Calculated properties

- monoclinic N₅Ti₆ [C2/m, No. 12]: r2SCAN+DMFT at 600 K with no U on the anions conductivity spectral weight from 0 to 0.5 eV in DMFT, normalised to its band-theory value 100 %, DMFT-calculated visible light transmission (VLT) through a 10 nm layer 30.8 %, α_sol (flat metal surface, DMFT) 33 %, DMFT absorption coefficient at 633 nm 80.7 per μm, DMFT reflectance at 633 nm 69 %, Eg from paramagnetic DMFT optics 0.0 eV
- tetragonal CaNNi [P4₂/mmc, No. 131]: r2SCAN+DMFT at 600 K with no U on the anions conductivity spectral weight from 0 to 0.5 eV in DMFT, normalised to its band-theory value 84 %, T_vis of a 10 nm metal film from DMFT 68 %, DMFT solar absorptance of a flat surface 58.6 %, DMFT absorption coefficient at 5000 nm 36.0 per μm, DMFT reflectance at 5000 nm 77 %, Eg from paramagnetic DMFT optics 0.0 eV
- AlN₃Ti₄ MAX phase: r2SCAN+DMFT at 600 K with no U on the anions conductivity spectral weight from 0 to 0.5 eV in DMFT, normalised to its band-theory value 105 %, DMFT-calculated visible light transmission (VLT) through a 10 nm layer 27.9 %, α_sol (flat metal surface, DMFT) 40 %, DMFT absorption coefficient at 633 nm 80.3 per μm, DMFT reflectance at 633 nm 66 %, Eg from paramagnetic DMFT optics 0.0 eV; vs measured: band gap 0 eV (a metal, no gap)
- orthorhombic N₄NiTi₆ [Cmcm, No. 63]: r2SCAN+DMFT at 600 K with no U on the anions conductivity spectral weight from 0 to 0.5 eV in DMFT, normalised to its band-theory value 83 %, T_vis of a 10 nm metal film from DMFT 31 %, DMFT solar absorptance of a flat surface 43.2 %, DMFT absorption coefficient at 5000 nm 28.4 per μm, DMFT reflectance at 5000 nm 85 %, Eg from paramagnetic DMFT optics 0.0 eV
- tetragonal Ca₂O₄Pd [I4/mmm, No. 139]: r2SCAN+DMFT at 600 K with no U on the anions conductivity spectral weight from 0 to 0.5 eV in DMFT, normalised to its band-theory value 82 %, DMFT-calculated visible light transmission (VLT) through a 10 nm layer 73.6 %, α_sol (flat metal surface, DMFT) 71 %, DMFT absorption coefficient at 633 nm 21.2 per μm, DMFT reflectance at 633 nm 30 %, Eg from paramagnetic DMFT optics 0.0 eV
- rhombohedral CNTi₂ [R-3m, No. 166]: r2SCAN+DMFT at 600 K with no U on the anions conductivity spectral weight from 0 to 0.5 eV in DMFT, normalised to its band-theory value 93 %, T_vis of a 10 nm metal film from DMFT 50 %, DMFT solar absorptance of a flat surface 47.7 %, DMFT absorption coefficient at 5000 nm 58.9 per μm, DMFT reflectance at 5000 nm 97 %, Eg from paramagnetic DMFT optics 0.0 eV
- triclinic Cr₂Li₂O₁₂P₃ [P-1, No. 2]: r2SCAN+DMFT at 600 K with no U on the anions conductivity spectral weight from 0 to 0.5 eV in DMFT, normalised to its band-theory value 2 %, T_vis of a 10 nm metal film from DMFT 92 %, α_sol (flat metal surface, DMFT) 90 %, DMFT absorption coefficient at 633 nm 1.1 per μm, DMFT reflectance at 633 nm 11 %, paramagnetic-phase gap from DMFT optics 0.0 eV
- rhombohedral N₂ScTi [R-3m, No. 166]: r2SCAN+DMFT at 600 K with no U on the anions conductivity spectral weight from 0 to 0.5 eV in DMFT, normalised to its band-theory value 97 %, DMFT-calculated visible light transmission (VLT) through a 10 nm layer 74.6 %, α_sol (flat metal surface, DMFT) 45 %, DMFT absorption coefficient at 633 nm 28.2 per μm, DMFT reflectance at 633 nm 37 %, Eg from paramagnetic DMFT optics 0.0 eV
- Sr3Ni2O5 [Immm]: r2SCAN+DMFT at 600 K with no U on the anions conductivity spectral weight from 0 to 0.5 eV in DMFT, normalised to its band-theory value 49 %, T_vis of a 10 nm metal film from DMFT 78 %, DMFT solar absorptance of a flat surface 80.1 %, DMFT absorption coefficient at 5000 nm 6.9 per μm, DMFT reflectance at 5000 nm 41 %, Eg from paramagnetic DMFT optics 0.0 eV
- BiTi8O7 [Cmmm]: r2SCAN+DMFT at 600 K with no U on the anions conductivity spectral weight from 0 to 0.5 eV in DMFT, normalised to its band-theory value 85 %, T_vis of a 10 nm metal film from DMFT 33 %, DMFT solar absorptance of a flat surface 51.6 %, DMFT absorption coefficient at 5000 nm 23.0 per μm, DMFT reflectance at 5000 nm 78 %, Eg from paramagnetic DMFT optics 0.0 eV
- rhombohedral MgO₄Ti₂ [R3m, No. 160]: r2SCAN+DMFT at 600 K with no U on the anions conductivity spectral weight from 0 to 0.5 eV in DMFT, normalised to its band-theory value 76 %, T_vis of a 10 nm metal film from DMFT 91 %, DMFT solar absorptance of a flat surface 72.3 %, DMFT absorption coefficient at 5000 nm 21.8 per μm, DMFT reflectance at 5000 nm 86 %, Eg from paramagnetic DMFT optics 0.0 eV
- epsilon-Ti2N [P42/mnm]: r2SCAN+DMFT at 600 K with no U on the anions conductivity spectral weight from 0 to 0.5 eV in DMFT, normalised to its band-theory value 92 %, DMFT-calculated visible light transmission (VLT) through a 10 nm layer 25 %, α_sol (flat metal surface, DMFT) 47 %, DMFT absorption coefficient at 633 nm 58.5 per μm, DMFT reflectance at 633 nm 51 %, Eg from paramagnetic DMFT optics 0.0 eV